Q: What does r2SCAN+rVV10 give for NaW3Te3 in #12?
A: The net magnetic moment μ is 0.00 μB/atom.

Task: estimate the Boltzmann equation in r2SCAN result for KLa2Ga3Ge5As4O2 in #11 (temperature: 300).
Answer: average lattice thermal conductivity at 300 K from the Boltzmann transport equation with r2SCAN 6.46 W/m·K, lattice thermal conductivity along the least conductive direction at 300 K (r2SCAN) 2.12 W/m·K, κL,max/κL,min (r2SCAN, 300 K) 4.3, r2SCAN average phonon linewidth-to-frequency ratio at 300 K 1.0 % and coherence fraction κC/(κP + κC) at 300 K from r2SCAN BTE calculations 4.21 %

Task: estimate the Meep, on r2SCAN with the gap of HSE06 result for TiNbO3N in #4.
Answer: zone efficiency of a planar lens at 532 nm 80 %

Q: What does r2SCAN+rVV10 give for the Rb2SnBr2F2 (010) surface in #62?
A: The surface formation energy is 0.15 J/m².

Q: What does AMSET, without screening, in r2SCAN with spin-orbit coupling give for ZrRuTe in #216 (temperature: 900, carriers: holes, doping: 19)?
A: The hole mobility at 900 K (AMSET) is 13 cm2/V·s, the thermoelectric power from AMSET for 10¹⁹ holes/cm³ at 900 K is 608 μV/K and the (S²σ)_max for hole doping (AMSET, T = 900 K) is 84.2 μW/(cm K²).

Task: estimate the HSE06+D3 result for Ge3N4 in R-3m.
Answer: enthalpy of formation -0.12 eV per atom
When Ge3N4 (phase not stated) is measured, the formation enthalpy is -65.3 kJ/mol (298 K).

Task: estimate the r2SCAN+rVV10, without spin-orbit coupling, averaged at 300 K, over all directions result for MnAlSi in #123.
Answer: mean hole effective mass mh* 1.50 m₀

Task: estimate the r2SCAN+rVV10 result for the (110) surface of CsRbCdSnTe4 in P-42c.
Answer: E_vac − E_VBM 3.35 eV

Task: estimate the r2SCAN+rVV10 result for kesterite-type Cu2ZnSiTe4.
Answer: V/N 26.2 Å^3/atom

Q: What does r2SCANh give for MgZnIn4Ge2N8 in Pm?
A: The V/N is 13.4 Å^3/atom.

Task: estimate the HSE06 result for Cu3Mg2SbO6 in #167.
Answer: computed VBM–CBM gap 2.53 eV

Task: estimate the r2SCANh result for aluminium orthovanadate (AlVO4) in #12.
Answer: V/N 10.5 Å^3/atom

Task: estimate the r2SCAN result for K3Sr5ThF17 in Pm.
Answer: crystal density 4.44 g/cc and E_coh per atom 5.21 eV per atom

Q: What does Eliashberg theory (on r2SCAN's linear response, with PBEsol's spin-orbit correction) give for jacutingaite-type HgPd2Se3 (spin-orbit: if heavy)?
A: The superconducting transition temperature from isotropic Eliashberg theory is 0.0 K, the anisotropic Eliashberg Tc with the r2SCAN functional (incl. SOC correction, if any) is 0.0 K, the EPC constant λ is 0.23, the ω_log (r2SCAN, with any SOC correction) is 9.7 meV, the linear specific heat coefficient γel (r2SCAN, incl. any SOC correction) is 2.57 mJ/(mol K²) and the r2SCAN λ⟨ω²⟩ with spin-orbit correction where applied is 42 meV².

Q: What does r2SCAN+U give for Pt2TiO6 in #31?
A: The enthalpy of formation is -1.57 eV per atom.

Q: What does HSE06 give for Li6Zn2In4Ga8Se12S5 in P-3m1?
A: The computed VBM–CBM gap is 1.33 eV.

Q: What does r2SCAN give for the (11-20) surface of NbZn2 in P63/mmc?
A: The surface formation energy is 2.03 J/m².

Task: estimate the r2SCAN result for the (100) surface of silicon monophosphide (SiP) in #87.
Answer: workfunction 5.20 eV

Q: What does r2SCAN+rVV10 give for K3C4S in P3m1?
A: The net magnetic moment μ is 0.00 μB/atom.

Task: estimate the r2SCAN+rVV10 result for CaPb4Se5 in R-3m.
Answer: crystal density 7.38 g/cc, decomposition energy (negative if stable) 13 meV atom⁻¹ and E_coh per atom 3.80 eV per atom

Task: estimate the r2SCAN+rVV10 result for HfOsTe in #216.
Answer: incompressibility 172 GPa

Task: estimate the HSE06 result for BeGeAs2 in #122.
Answer: computed min. direct gap 1.69 eV

Task: estimate the r2SCAN result for La5Pb2Ge2 in #64.
Answer: V/N 31.9 Å^3/atom

Task: estimate the phonons alone in r2SCAN, at 300 K result for PdCu2Te in #139.
Answer: mean free path of conduction electrons at 300 K with the r2SCAN meta-GGA 4.4 nm

Task: estimate the r2SCAN result for Ni3CuAl5 in #160.
Answer: rigidity modulus 69 GPa and Young's modulus E 180 GPa

Task: estimate the r2SCAN result for ordered Mg0.25Zn0.75Au in #123.
Answer: V/N 16.1 Å^3/atom

Task: estimate the r2SCAN result for Li3MgNiO2F3 in #107.
Answer: enthalpy of formation -2.70 eV per atom

Q: What does r2SCAN give for WNiB2 in #12?
A: The rigidity modulus is 162 GPa and the Young's modulus E is 412 GPa.

Task: estimate the G₀W₀@HSE06 result for ordered Cs0.5Rb0.5Bi in #19 (start: HSE06).
Answer: minimum direct G0W0 band gap (HSE06 starting point) 1.01 eV and Eg^dir − Eg (HSE06+G0W0) 0.00 eV

Task: estimate the r2SCAN with spin-orbit coupling result for ordered Mg0.5Cd2.5As2 in #73.
Answer: Eg (r2SCAN+SOC) 0.08 eV

Task: estimate the vdW-DF-cx result for Si2Te3 in R-3m.
Answer: V/N 25.5 Å^3/atom

Q: What does r2SCAN+rVV10 give for the (01-12) surface of YBiSe2 in R-3m?
A: The workfunction is 4.31 eV.